We ran N12 on manganese gallate [C2/m] (remark: not the ground state) and found that its calculated bandgap is 0.74 eV.
When an In-on-Sn substitution in Sn2Si3C2Ge3 [C2] (site fraction 1/6) is calculated with BLYP (remark: doubtful: it includes the strain energy of another functional's geometry), the substitutional energy is 0.13 eV.
When a thin film exposing the (100) face of RuAl8 (~13 Å slab cut parallel to {110} of the cubic parent structure, with Co occupying the outermost Al sites) is calculated with HISS, the total magnetic moment per atom is 0.48 Bohr magnetons per atom.
We ran r2SCAN+SOC on an Ag-on-Pt substitution (site 1 of 3) in Ba2Pt4Ga3Sb [C222] (site fraction 1/12) (remark: doubtful: it includes the strain energy of another functional's geometry) and found that its substitutional energy is 1.00 eV.
When LaZr7Si4 [Imma] (large pair separation) is calculated with DFT (r2SCAN), the D(E) averaged from about 0.4 eV below to about 0.4 eV above EF is 0.693 states/eV per atom and the pair binding energy (negative = bound) is -0.137 eV.
When Br substituting for Cl in TlCoBiCl6 [P312] (1 in 18) is calculated with SOGGA, the net μ_spin per cell is 9 μ_B and the largest local magnetic moment (spin contribution) is 2.504 μ_B.
We ran hybrid DFT (HSE06) on an As-on-Ni substitution in CuAu-type NiPt (25% As doping) (remark: doubtful: the run may have ended in a false, metastable or unconverged electronic or spin state) and found that its D(E) averaged from about 0.4 eV below to about 0.4 eV above EF is 0.296 states/eV per atom, its DOS spin polarization near EF is -15.41 %, its net μ_spin per cell is 4.391 μ_B and its largest local magnetic moment (spin contribution) is 1.248 μ_B.
When a neutral F interstitial in CaF2 [Pnma] (48-atom cell) is calculated with hybrid DFT (HSE06), the calculated max. energy gap near EF is 5.825 eV, the calculated energy separation between the highest filled and lowest empty states is 4.069 eV, the net μ_spin per cell is 1 μ_B and the largest local magnetic moment (spin contribution) is 0.500 μ_B. In the lab, undoped CaF2 (fluorite, Fm-3m) shows a band gap of 12.0 eV.
When the (110) surface of L10 FeNi [P4/mmm] (t_film = 8.7 Å) is calculated with PBEsol+SOC, the total magnetic moment per atom is 1.68 Bohr magnetons per atom.
We ran OFR2 on Zn substituting for Li in KLiSO4 [P31c] (1 in 6) and found that its net μ_spin per cell is 1 μ_B and its largest local magnetic moment (spin contribution) is 0.293 μ_B.
When Ga2SeSTe [Cc] is calculated with MS-PBEl, the absorption edge at α = 10 μm⁻¹ is 2.828 eV, the 589 nm reflectivity is 24.25 %, the 589 nm refractive index is 2.941, the extinction coefficient at 589 nm is 0.000, the 193 nm refractive index is 1.889 and the extinction coefficient at 193 nm is 1.969.
When a neutral Ni vacancy (7-fold site) in HfNiSi [R-3m] (36-atom cell, from the pure elements) is calculated with PET-OMat-S (machine-learned potential), the defect formation energy is 1.32 eV.
When an In-on-Ga substitution (site 1 of 2) in Cu11Ga3 [Pm] (site fraction 1/6) is calculated with hybrid DFT (HSE06), the substitutional energy is 0.45 eV.
We ran DFT-LDA on a Bi-on-Sc substitution in ScCoBN [P4/nmm] (site fraction 1/8) and found that its D(E) averaged from about 0.4 eV below to about 0.4 eV above EF is 0.340 states/eV per atom.
When a Pb-on-In substitution (site 2 of 3) in tetragonal indium(III) sulfide (site fraction 1/16) is calculated with r2SCAN+rVV10, the substitutional energy is 1.58 eV.
When a neutral C interstitial in W3Mo5 [Im-3m] (32-atom cell) is calculated with DFT (r2SCAN), the maximum host-atom displacement is 0.359 Å.
When the (010) surface of Ti2Mo3Si3 [Ibam] (9.7 Å film) is calculated with DFT-LDA, the D(E) averaged from about 0.2 eV below to about 0.2 eV above EF is 0.768 states/eV per atom.
When the (110) surface of Co2Ni3As2 [Ibam] (10.0 Å film) is calculated with hybrid DFT (HSE06), the D(E) averaged from about 0.2 eV below to about 0.2 eV above EF is 0.433 states/eV per atom.
We ran DFT (r2SCAN) on the (11-20) surface of L11-ordered AuCu (t_film = 12.7 Å) and found that its E_surf is 1.26 J m⁻².
When the (001) surface of Ti2TaSi6 [C222] (t_film = 19.6 Å) is calculated with HSE03, the work function φ is 3.83 eV.
When Mo2PtC [P-3m1] is calculated with DFT (r2SCAN), the D(E) averaged from about 0.2 eV below to about 0.2 eV above EF is 0.705 states/eV per atom and the average band velocity magnitude at EF is 4.411 10⁵ m/s.
We ran DFT (PBEsol) on P substituting for Te in Y4As3Te [Pmmm] (1 in 4) (remark: doubtful) and found that its substitutional energy is -0.66 eV.
We ran DFT (r2SCAN) on the (010) surface of Y6P5As [C2/m] (t_film = 17.9 Å) and found that its average nearest-neighbor distance ⟨dNN⟩ is 2.796 Å, its slab thickness between the outermost nuclei is 16.20 Å and its shortest interatomic distance d_min is 2.707 Å.
We ran PBEsol+DMFT on Ir2CoAl [P3m1] and found that its largest lasting magnetic moment of any d shell in the paramagnetic regime is 0.392 μ_B, its instantaneous d-shell moment (maximum over sites) is 1.475 μ_B and its quasiparticle mass enhancement 1/Z is 1.354.